Computed values

compound, symmetry, theory, result
Ti4CoBi2, I4/mcm, DFT-r2SCAN, mean phonon frequency (Ti) 192 cm-1; mean phonon frequency (Co) 166 cm-1; mean phonon frequency (Bi) 86 cm-1
Al11O15N, P1, DFT-r2SCAN, mean phonon frequency (Al) 443 cm-1; mean phonon frequency (O) 528 cm-1; mean phonon frequency (N) 695 cm-1
BaPbSi2O6, Cmcm, DFT-r2SCAN, mean phonon frequency (Ba) 94 cm-1; mean phonon frequency (Pb) 92 cm-1; mean phonon frequency (Si) 594 cm-1; mean phonon frequency (O) 467 cm-1
CaO₄U, "R3̄m, No. 166", DFT-r2SCAN, mean phonon frequency (Ca) 215 cm-1; mean phonon frequency (U) 159 cm-1; mean phonon frequency (O) 415 cm-1
Ge(SeO3)2, P21/c, DFT-r2SCAN, mean phonon frequency (Ge) 277 cm-1; mean phonon frequency (Se) 257 cm-1; mean phonon frequency (O) 476 cm-1
O₆TaVZr, "P4₂nm, No. 102", r2SCAN+U, mean phonon frequency (Zr) 209 cm-1; mean phonon frequency (Ta) 163 cm-1; mean phonon frequency (V) 283 cm-1; mean phonon frequency (O) 433 cm-1
Ca₂Li₄MgN₆Si₂, "C2/m, No. 12", DFT-r2SCAN, mean phonon frequency (Li) 431 cm-1; mean phonon frequency (Ca) 245 cm-1; mean phonon frequency (Mg) 277 cm-1; mean phonon frequency (Si) 512 cm-1; mean phonon frequency (N) 522 cm-1
ILuO, "P4/nmm, No. 129", r2SCAN+rVV10, mean phonon frequency (Lu) 127 cm-1; mean phonon frequency (O) 457 cm-1; mean phonon frequency (I) 82 cm-1